Calculated properties

According to r2SCAN, a Ga vacancy with added 3 H near the interface of pseudomorphic Al0.25Ga0.75N on GaN(0001) (4.2 Å into the Al0.25Ga0.75N from interface 1, the Ga face, (0001), of GaN against Al0.25Ga0.75N) (remark: one site in one model; not checked against measurements) has a binding energy (positive if bound) relative to 3 separate atoms of interstitial H 5.0 Å into the Al0.25Ga0.75N (Fermi level at mid-gap of GaN) of 9.90 eV and a binding energy (positive if bound) relative to 3 separate atoms of interstitial H 5.0 Å into the Al0.25Ga0.75N (Fermi level at the CBM of GaN) of 9.68 eV.